DFT (PBEsol) run on tetragonal LaRhGa (space group P4/nmm) finished: cell volume per atom = 21.7 Å^3/atom
EAM (force field) run on NiAu5Cu6 (space group Cmmm) (remark: without LO-TO splitting) finished: highest Γ-point phonon frequency = 208 cm^-1
DFT-LDA run on tetragonal Nb₄Pt₅ (space group I4/mmm) finished: density of electronic states g(E) within roughly 0.4 eV on either side of the Fermi level = 0.947 states/eV per atom
TM run on orthorhombic HfTiRh₂Si₂ (space group Pmn2₁) finished: density of electronic states g(E) within roughly 0.4 eV on either side of the Fermi level = 0.670 states/eV per atom, excess enthalpy over a mechanical mixture of Pnma TiRhSi and Pnma HfRhSi = 5.786 meV per atom